Q: What does DFT-LDA give for trigonal Zr6N6TeS2 (P-31m) (remark: doubtful: the gap is so narrow that the bands may be inverted)?
A: The electron effective mass is 0.42 m_0.

Task: estimate the r2SCAN meta-GGA result for a Nb_W center in monoclinic lead cobalt tungstate (C2/m) (1 in 4) (remark: not the ground state).
Answer: lattice constant a 9.678 Å, b 5.649 Å, lattice constant c 5.709 Å, average of the 6 shortest interatomic distances from the doping site 1.995 Å and ΔV/V (per-atom volumes) -0.264 %

Q: What does rMS-RPBEl give for orthorhombic diiron phosphide(001) (Pnma) (12.9 Å film)?
A: The net spin moment is 0.84 μ_B/atom.

Task: estimate the r²SCAN+SOC result for tetragonal VSiSb(100) (P4/nmm) (3.5 Å film).
Answer: VBM depth below vacuum 4.55 eV

Q: What does HISS give for a free-standing 2D crystal of Pt3TeS4Se (remark: doubtful)?
A: The conduction band minimum below the vacuum level is 3.67 eV.

Task: estimate the PET-OMAD-S (machine-learned potential) result for a neutral Ga_i center in tetragonal LaIr2GaGe (lanthanum iridium gallium germanide) (P4/nmm) (30-atom cell, from the pure elements).
Answer: energy of formation 1.94 eV

Task: estimate the r2SCAN meta-GGA result for cubic TaMnCo2 intermetallic (Fm-3m).
Answer: net spin moment 1.50 μ_B/atom

Task: estimate the PET-MAD-S 1.6 (machine-learned potential) result for orthorhombic Au8AgIn2 intermetallic (Immm).
Answer: lowest optical phonon frequency at Γ (imaginary shown as negative) 41.76 cm-1